First-principles data

melt-quenched amorphous InGaZnO4 (quench rate 3 K/ps), Zn atom (bonded to 4 O; 3.60 Å from the defect) at an O vacancy holding one H (charge -1; as H on metal; the missing O was bonded to 2 Ga and 1 Zn; nearest metals Ga at 1.6 Å, Zn at 1.7 Å, Ga at 2.1 Å, Ga at 3.1 Å and Zn at 3.5 Å); HSE06 on r²SCAN geometries (remark: such values missed their lab check; a learned potential made the glass; it may ionize in a larger cell; metals trap two of the electrons, and in HSE06 such forms are almost never as stable as charge +1); QCC C_Q for Zn-67 -19.5 MHz